Simulation summary

compound & space group & system & theory & remark & result \\
\hline
trigonal ordered W₀.₅Mo₀.₅N & P3m1, no. 156 & biaxial ε∥ = -1.5%, (0001) plane & DFT-PBE & - & density of states within about 0.2 eV of the Fermi level 0.352 states/eV per atom; energy relative to the unstrained cell 11.07 meV/atom; mean in-plane stress, positive in tension -11.68 GPa \\
trigonal Al₃PAs₂ & P3m1, no. 156 & cell parameters taken from Ga₃PAs₂ & GFN1-xTB (tight binding) & - & shear modulus (Hill average) 27.25 GPa; Young's modulus (Hill average) 67.30 GPa; elastic constant C11 83.81 GPa; elastic constant C12 25.68 GPa; elastic constant C13 18.80 GPa; elastic constant C33 86.50 GPa \\
monoclinic PbSi₃O₈ & C2, no. 5 & - & DFT-PBEsol & - & theoretical band gap 1.98 eV \\
Zn2ScAl3O8 & Cm & - & DFT-PBE & - & volume 10.5 Å³/atom \\
hexagonal thallium thiogallate & P-6m2, no. 187 & - & DFT (LDA) & - & volume 23.5 Å³/atom \\
tetragonal carbon dioxide & P4₂/mnm, no. 136 & - & MS2 & doubtful: it includes the strain energy of another functional's geometry & formation energy 0.24 eV/atom \\
tetragonal Al₂NP & P-4m2, no. 115 & - & DFT-PBEsol & - & elastic constant C33 161.0 GPa; elastic constant C44 84.03 GPa \\
LiYAgP2 & Pmmm & - & vdW-DF-cx & - & elastic Debye temperature 316.2 K \\